| compound | system | functional | remark | surface energy (mean of both faces, relative to the crystal and free H2O at 0 K) [J m⁻²] |
|---|---|---|---|---|
| Pbcn Hf0.5Zr0.5O2 (101) slab in vacuum (8 cation layers) | indexed on a 4.9 × 5.7 × 5.2 Å cell, Hf and Zr in alternate planes, with 3 H2O taken up on each face per 41 Å² cell | r2SCAN on r2SCAN+rVV10 geometries | the same calculation in r2SCAN+rVV10 missed its lab check | -0.1 |